First-principles data

ErLi2NdSe4 (space group P2/m); r2SCAN shifted to the HSE06 gap (remark: 4f levels left out); calculated onset energy in excess of the band gap Eg 0.98 eV; photon energy hν at the 10 per micron onset of direct absorption 3.33 eV; absorption coefficient at 589 nm from direct transitions 0.00 per μm; ideal PCE at 0.5 μm absorber thickness (direct transitions only) 4.6 %
Br2Cl4K2Ru (space group Fmmm); r2SCAN+rVV10 shifted to the HSE06 gap; calculated onset energy in excess of the band gap Eg 1.09 eV; photon energy hν at the 10 per micron onset of direct absorption 2.82 eV; absorption coefficient at 589 nm from direct transitions 0.0089 per μm; ideal PCE at 0.5 μm absorber thickness (direct transitions only) 5.9 %
InAm2SbO7 (space group Imma); r2SCAN shifted to the HSE06 gap; calculated onset energy in excess of the band gap Eg 0.10 eV; photon energy hν at the 10 per micron onset of direct absorption 2.69 eV; absorption coefficient at 589 nm from direct transitions 0.00 per μm; ideal PCE at 0.5 μm absorber thickness (direct transitions only) 16.3 %
Bi2CaSrZn (space group Cmc2_1); r2SCAN+rVV10 shifted to the HSE06 gap; calculated onset energy in excess of the band gap Eg 0.06 eV; photon energy hν at the 10 per micron onset of direct absorption 1.73 eV; absorption coefficient at 589 nm from direct transitions 19 per μm; ideal PCE at 0.5 μm absorber thickness (direct transitions only) 8.5 %